La2RuIr5 (P-3m1) was studied in r²SCAN+rVV10 (remark: the magnetic order is undecided), where its maximum on-site magnetic moment equals 0.86 Bohr magnetons, its magnetization equals 0.08 T, its abs(P(EF)) equals 15 % and its energy gain of the FM state over the most stable alternative spin configuration equals 0.0 meV per magnetic atom.
triclinic Y₁₁GaW₁₂O₄₈ (P1) was studied in r²SCAN+U (remark: the magnetic order is undecided), where its maximum on-site magnetic moment equals 0.44 Bohr magnetons, its magnetization equals 0.15 T and its energy gain of the FM state over the most stable alternative spin configuration equals 0.0 meV per magnetic atom.